Simulation summary

According to HSE06 on r²SCAN geometries, an O atom (bonded to 1 In, 1 Ga and 1 Zn; 3.06 Å from the defect) at an O vacancy (charge +2; the missing O was bonded to 2 In and 1 Zn; nearest metals Zn at 2.8 Å, In at 2.9 Å, Zn at 3.2 Å, In at 3.3 Å and Ga at 3.6 Å) in amorphous InGaZnO4 of low density (5.53 g/cm³) (remark: such values missed their lab check; a learned potential made the glass) has a quadrupole coupling C_Q of ¹⁷O of 5.36 MHz.